Computed values

ordered Sn0.5Ge0.5O2 in Cmmm, orthorhombic | HSE06 | formation energy: -1.64 eV per atom